DFT results

Crystal  Symmetry  Case  Theory  Remark  Result
SiHI$_2$ adsorption on the Ru/Si-terminated CsCl-type RuSi(110) surface bearing 7.2 Cl per nm²  -  surface cell area 0.97 nm²  rev-vdW-DF2  this method missed its lab check on clean surfaces; the layer rearranges into a higher form than its reference, and a lower one may exist  E$_f$ [HI(g)/SiH$_4$(g)/H$_2$(g) reference] -2.03 eV; coverage-induced change in adsorption energy from the clean surface (positive if weaker) 1.47 eV
W at the coherent interface of Rh(111) with Ru(0001)  -  one solute atom per 0.75 nm², matched at 1:1 surface cells, rotated by 0°, Ru strained by -0.6% and -0.6%  r2SCAN  this method missed its lab check; an idealized interface, with no sites tried inside the Ru; the host has moments that may be an artifact; the conductor would break within itself first  Rice-Wang change in work of separation per solute atom, solute on the Rh fracture surface (negative if embrittling) -0.54 eV; ΔW$_{sep}$ (solute on the Rh fracture surface) -0.12 J m⁻²
Si$_3$N$_4$/GaN structure with polar interfaces  -  N atom (bonded to 4 Si at 1.77 to 1.96 Å; 3.4 Å from the defect's centre; 3.6 Å into the amorphous Si3N4 from the interface at the Ga face (0001) of GaN) at an N vacancy (charge +3; 5.3 Å into the amorphous Si3N4 from the interface at the N face (000-1) of GaN) in a stack  r2SCAN ΔSCF on HSE06 geometries  atoms' shifts narrowly missed their lab check; one small model of the interface; includes a wider rearrangement of the stack; includes this model's interface dipole  N 1s BE shift (reference: mean line position inside defect-free GaN) 2.28 eV
clean wurtzite ZnO(10$\bar{1}$0) surface  -  reaction ZrCp(NMe2)3 → Zr(C5H5)(NMe2)2* + NMe2* (dissociative adsorption), 1.34 nm² surface cell  rev-vdW-DF2//r2SCAN+rVV10  r2SCAN+rVV10 missed its lab check on barriers; a higher saddle may lie on the way; a lower path may exist; crowded by its periodic images; the saddle covers only a later part of the step  activation energy from the adsorbed state 0.78 eV; transition-state energy relative to the separated reactants -1.81 eV
monoclinic HfO2  P21/c  Si on Hf's site next to interstitial N, charge +2, spin 1/2, about C1 symmetry, nucleus: Hf with 7 O at 2.01 to 2.31 Å, 3.18 Å from the atom with the most spin  HSE06  -  spin-up minus spin-down electron count in the atom's Voronoi cell 0.012 electrons; site-projected net spin of s character (PAW sphere) 0.001 electrons; local p-channel spin population (PAW-sphere projection) 0.002 electrons; d-projected spin magnetization within the atom's PAW sphere 0.008 electrons
Si0.5Ge0.5(100)-(2×1), with one H on each dimer atom  -  Ti atom (in C6H18N3Ti; bonded to 3 N, and to Si of the surface) of the adsorbed product of the step Si-H* + Ti(NMe2)4 → Si-Ti(NMe2)3* + HNMe2, coverage 0.82 per nm²  r2SCAN+rVV10  one random arrangement of the alloy; the product may have lower forms  Ti-N bond distance 1.88 Å; Ti(adsorbate)-Si(surface) bond distance 2.68 Å; z coordinate relative to the highest non-hydrogen atom of the slab without adsorbate 2.7 Å
SiO$_2$(101) surface (α-cristobalite) bearing 4.9 OH/nm² as single silanols  -  reaction O-Mn(iPr-amd)* + H2O → O-Mn(OH)* + HiPr-amd (co-reactant's ligand exchange; following O-H* + Mn(iPr-amd)2 → O-Mn(iPr-amd)* + HiPr-amd; the grafted Mn is bonded to one O and one OH of the surface; iPr-amd = N,N'-diisopropylacetamidinato), 1.63 nm² surface cell  r2SCAN+rVV10  -  length of the newly formed Mn-O bond in the product 1.90 Å
monoclinic ZrO2  P21/c  F on O's site next to La on Zr's site, charge +1, spin 1/2, on the O site with 3 Zr at a mean 2.09 Å, about C1 symmetry, nucleus: O with 1 O at 2.10 Å and 4 Zr at 2.22 to 2.47 Å, 2.1 Å from the atom with the most spin  r2SCAN on HSE06 geometries  a lower, rearranged state exists  ¹⁷O NQCC -6.66 MHz; spin-up minus spin-down electron count in the atom's Voronoi cell 0.434 electrons
the aqueous equilibrium [Au(C5H7O2)(H2O)] ⇌ [Au(C5H7O2)(OH)]⁻ + H⁺  -  ligand, in any protonation state: acetylacetonate  ωB97M-V/SMD//B3LYP-D4 with no outer waters and a literature proton hydration energy  this method missed its lab check; the method's mean absolute error on like measurements is 4.1 log units  pK_a at 25 °C 6.9; standard free energy of reaction (ΔG°_r, 25 °C) 39.6 kJ mol⁻¹
gas-phase dissociative ionization e⁻ + CrCp(NH2) → CrCp + NH2⁺ + 2 e⁻  -  -  B2GP-PLYP-D3(BJ)//ωB97X-D3(BJ)  not checked against measurements  thermochemical onset at 0 K 14.73 eV
4H-SiC  -  Mo at an interstitial site, 4H polytype, charge +1, spin 1/2, about C3v symmetry, nucleus: Si with 4 C at 1.83 to 1.88 Å, 3.99 Å from the atom with the most spin, mean of 3 alike  DD-PBE0 on HSE06 geometries  -  spin-up minus spin-down electron count in the atom's Voronoi cell 0.005 electrons
W2C  P-31m  Re migration by the vacancy mechanism, on W's site, paired with a vacancy of W  PBEsol on r2SCAN geometries  not checked against measurements; activation energies built on it missed their lab check  migration energy along [001] 2.79 eV; upper bound on the migration barrier for three-dimensional diffusion 3.14 eV; energy of the highest solute–vacancy exchange transition state above the lowest-energy solute–vacancy pair 2.79 eV
amorphous Ga-Zn oxide (Ga:Zn = 1:2)  -  O atom (bonded to 2 Ga and 1 Zn; 2.32 Å from the defect) at interstitial H (charge -1; as a hydroxyl; nearest metals Ga at 2.3 Å, Zn at 2.4 Å, Ga at 2.6 Å, Ga at 2.7 Å and Zn at 2.8 Å)  LAK on r2SCAN geometries  such values missed their lab check; a learned potential made the glass; it may ionize in a larger cell; metals trap two of the electrons, and in HSE06 such forms are almost never as stable as charge +1  NQCC C_Q for ¹⁷O 3.88 MHz
zinc-blende ZnSe  F-43m  vacancy of Se next to a vacancy of Se, in its lowest form at each charge  HSE06  not checked against measurements  lowest principal elastic dipole moment at charge 0 (positive sign: defect expands the lattice) -10.9 eV; intermediate eigenvalue of the elastic dipole tensor in charge state 0 (positive for lattice expansion) -7.6 eV; largest principal value of the elastic dipole tensor in charge state 0 (positive for lattice expansion) -4.3 eV
indium gallium oxide (amorphous, 2 In per 1 Ga)  -  O atom (neighbours Ga at 1.88 Å (which has 4 O), In at 2.13 Å (5 O), In at 2.23 Å (5 O), In at 2.53 Å (6 O); 1.82 Å from the defect) at an O vacancy (charge +2; the missing O was bonded to 1 In and 2 Ga; nearest metals Ga at 2.1 Å, Ga at 2.2 Å, In at 2.3 Å, Ga at 3.2 Å and In at 3.5 Å)  HSE06 on r2SCAN geometries  such values missed their lab check; a learned potential made the glass  NQCC C_Q for ¹⁷O -3.69 MHz; quadrupole asymmetry parameter η 0.82
orthorhombic Pmc2₁ MgZnO$_2$ with Nb at 2.6×10²¹ cm⁻³ on 12.5% of Zn sites  -  chemically ordered alloy, neutral supercell dopants, host r2SCAN lattice constants, m site symmetry, SOC neglected  HSE06 on r2SCAN geometries  not checked against measurements; the host is distorted throughout the cell; another form is close in energy, and other methods may prefer it  mean energy of the second-lowest majority-spin niobium d level in the conduction band above the valence band maximum 6.51 eV; minimum energy of the second-lowest majority-spin Nb d band within the conduction band, measured from the valence-band edge 6.34 eV; top of the second-lowest majority-spin Nb d-derived conduction-band level, measured from the valence band maximum 6.79 eV; fractional occupancy of the second-lowest Nb d-derived level in the conduction band, majority spin 0.0 %; fraction on the niobium atom of the second-lowest majority-spin Nb d level in the conduction band 63 %
polar Pca2₁ ZrO$_2$ with anion-site N at 3.12% and charge-compensating O vacancies at 1.56% of the O sites  -  (001) thin film, ε$_{biaxial}$ = -2%, Zr$_{32}$O$_{61}$N$_2$ supercell, coherent switching via Pbcm with oxygen passing through the cation layers  r2SCAN  the same calculation in r2SCAN+rVV10 missed its lab check; real films switch at far lower fields  intrinsic coercive field from the maximum slope of the switching path, forward 18.0 MV/cm; backward-switching intrinsic E$_c$, from the steepest gradient of the energy–polarization path 16.5 MV/cm
H_i in a-In-Ga-Sn-O (In:Ga:Sn = 1:1:1)  -  charge state -1, H bonded to Sn (1.81 Å), closest O 2.54 Å away from H  r2SCAN  a learned potential made the glass; this method's wavenumbers just missed their lab check  highest harmonic vibrational frequency of H 1507 cm⁻¹; H Bader charge -0.45 e
β-Si$_3$N$_4$  P6$_3$/m  substitutional vanadium on the Si site, charge state +1, free-carrier scattering neglected, defect concentration 1 × 10²⁰ cm⁻³, directionally averaged  PBEsol (partly with r2SCAN force constants) + T-matrix and Boltzmann transport  the same calculation in r2SCAN missed its lab check on dopants that give free carriers; the defect's scattering is probably a little low; this method makes the pure crystal's conductivity far too high  κ$_{lat}$(200 K) 146 W/m·K; κ$_{lat}$(400 K) 75.3 W/m·K; κ$_{lat}$(600 K) 51.0 W/m·K
indium zinc oxide (amorphous, 1 In per 3 Zn)  -  O atom (neighbours Zn at 1.97 Å (which has 4 O), Zn at 2.01 Å (4 O), In at 2.10 Å (5 O), In at 2.34 Å (6 O)), defect-free, melt-quenched sample 5  r2SCAN  not checked against measurements; a learned potential made the glass  initial-state oxygen 1s core-electron binding energy minus its mean value in the film without defects -0.05 eV
amorphous oxide with a metal composition of In:Ga:Zn = 4:1:1  -  O atom (bonded to 4 In; 2.85 Å from the defect) at an O vacancy holding one H (charge -1; as H on metal; the missing O was bonded to 4 In; nearest metals In at 1.9 Å, In at 1.9 Å, In at 2.2 Å, In at 2.7 Å and In at 3.9 Å)  LAK on r2SCAN geometries  such values missed their lab check; a learned potential made the glass; it may ionize in a larger cell; metals trap two of the electrons, and in HSE06 such forms are almost never as stable as charge +1  NQCC C_Q for ¹⁷O 3.35 MHz
(La, Ta):HfO$_2$, antipolar orthorhombic Pbca, La/(all cations) = 6.25%, Ta/(all cations) = 6.25%  -  epitaxial constraint: polar phase (001), biaxial strain -2%, orientation of lowest energy for this phase, 1 SQS, Hf$_{28}$La$_2$Ta$_2$O$_{64}$  PBEsol  not checked against measurements  shortest pseudocubic lattice parameter 4.955 Å; b$_{pc}$ (a$_{pc}$ ≤ b$_{pc}$ ≤ c$_{pc}$) 5.146 Å; length of the longest pseudocubic cell edge 5.244 Å
zinc-blende InP  F-43m  vacancy of P next to interstitial H, charge +2, C3v symmetry, local vibrational mode: the 2nd highest of 2, a bend or wag of H across its bond to In, 2-fold degenerate  r2SCAN  -  fraction of the mode's kinetic energy localized on the defect's H atom 0.91
bare GaAs(110)  -  band of the antisymmetric deformation of CH3 bonded to N (3 modes per cell) at the reacting site after the step SiMe3(NMe2) → SiMe3* + NMe2*, 1.4 nm² cell  r2SCAN+rVV10  the product may have lower forms  harmonic wavenumber of the lowest mode in the band 1462 cm⁻¹; highest harmonic frequency in the band 1503 cm⁻¹